Calculated properties

Hf2MnIr in Fm-3m, compare: mixture
functional: LDA against the same mixture relaxed again
LDA energy relative to the mixture of competing phases: -12 meV/atom